Calculated properties

Q: What does r2SCAN0 give for AuCs3C4N4 (R3c)?
A: The theoretical minimum direct band gap is 6.263 eV.

Q: What does GGA-PBEsol give for Zn3CdTe2S2 (Amm2)?
A: The directional harmonic mean hole mass ⟨1/mh*⟩⁻¹ is 0.237 m0, the Voigt–Reuss–Hill shear modulus is 23.28 GPa, the Young's modulus (Voigt–Reuss–Hill average) is 61.54 GPa, the highest Γ-point phonon frequency of the simulation cell is 276.1 cm^-1, the mixing energy relative to CdZn3S4 and CdZn3Te4 in the Amm2 structure is 52.87 meV atom⁻¹ and the Hill-averaged Poisson ratio is 0.322.

Task: estimate the rVV10 result for PdPtSe4 (C2/m) ((100) in-plane biaxial strain of -0.75%).
Answer: lowest zone-center optical phonon frequency (negative if imaginary) 82.75 cm^-1

Q: What does HSE give for CuAuZr (I4mm)?
A: The average DOS within approximately ±0.2 eV of the Fermi level is 0.230 states/eV per atom and the average Fermi velocity is 2.238 10⁵ m/s.

Task: estimate the MS2 result for Zr2PtNiGe2 (P-4m2) (remark: doubtful: it includes the strain energy of another functional's geometry).
Answer: ΔHf -0.9 eV/atom

Task: estimate the GGA-PBEsol result for Pb3BaS4 (Cmmm) (under uniaxial strain of -1.6% in the [010] direction).
Answer: V/N 27 Å³/atom

Task: estimate the GGA-PBEsol result for Ti4SnC2Se (P-6m2) (on the lattice of Zr4SnC2Se).
Answer: average DOS within approximately ±0.2 eV of the Fermi level 0.543 states/eV per atom

Task: estimate the HSE result for CdAgNaGeSe4 (I-4) (under uniaxial strain of -0.5% in the [100] direction).
Answer: theoretical electronic band gap 1.8 eV